PBEsol ΔSCF on r2SCAN+rVV10 geometries gives a surface Hf atom (bonded to 6 O, and to Si of the adsorbate; 1.1 Å below the adsorbate-free surface's top heavy atom) beside the adsorbed product of the step SiCl3* → SiCl2* + Cl* (earlier: Si2Cl6 dissociates at its bond to SiCl3; SiCl3 = trichlorosilyl) on clean monoclinic HfO$_2$(-111) slab (θ = 0.76 nm⁻²) (remark: its lab check passed, but had no case like this; the product may have lower forms; less sure for a transition metal in a compound) a core-level Hf 4f7/2 binding-energy shift (relative to the substrate's own line) of 0.00 eV.
PBEsol ΔSCF on r2SCAN+rVV10 geometries gives a Hf atom (bonded to 4 O, and to 3 N of the surface) of intact adsorbed Hf(OMe)4 on TiN(111) with a complete NH monolayer at the would-be N positions (θ = 1.08 nm⁻²) (remark: not checked against measurements; an idealized termination; less sure for a transition metal in a compound) a core-level Hf 4f7/2 binding-energy shift (relative to Hf bonded to 4 O in gaseous Hf(OMe)4, after adding the adsorbate-free surface's work function) of -3.12 eV.
PBEsol ΔSCF on r2SCAN+rVV10 geometries gives a Hf atom (in C7H14HfN3; bonded to 3 N and 5 C, and to O of the surface) of the adsorbed product of the step O-Hf(C5H5)(NMe2)2* + N2H4 → O-Hf(C5H5)(NMe2)(NHNH2)* + HNMe2 (earlier: HfCp(NMe2)3 binds at O-H and loses NMe2 as HNMe2) on OH-terminated α-cristobalite SiO$_2$(101) bearing 4.9 single Si–OH groups per square nanometer (θ = 0.61 nm⁻²) (remark: not checked against measurements; the product may have lower forms; less sure for a transition metal in a compound) a core-level Hf 4f7/2 binding-energy shift (relative to Hf bonded to 3 N and 5 C in gaseous HfCp(NMe2)3) of 1.17 eV.